Computed values

Compound; Space group; Case; Method; Remark; Result
Ga2NP; Pm; -1% biaxial strain in the (100) plane; GGA-PBEsol; -; "maximum first-shell bond length around nitrogen 2.186 Å; relative change in the (100) interplanar spacing 0.835 %"
ordered GaSe0.5S0.5; -; ultrathin sheet; r²SCAN; doubtful; electron affinity χ 3.5 eV
MoTe2; -; ultrathin sheet, isotropic in-plane strain of -0.5%; HSE; -; calculated E_g^dir 1.600 eV
ScTaCl8; P2; -; PBEsol0; -; calculated E_g^dir 3.925 eV
BiScO3; R3c; -; HSE; -; calculated E_g^dir 4.261 eV
ordered Sn0.5Ge0.5O2; Cmmm; under uniaxial strain of +2.4% in the [010] direction, other dimensions fixed; r²SCAN; without LO-TO splitting; highest Γ-point phonon frequency 781 1/cm
CdCl2; P-4m2; -; PBE+D3(BJ); without LO-TO splitting; highest Γ-point phonon frequency 237 1/cm
LiNbS3; R-3; under uniaxial strain of +1.5% in the [1-100] direction; HSE06@PBE; -; calculated energy band gap 1.9 eV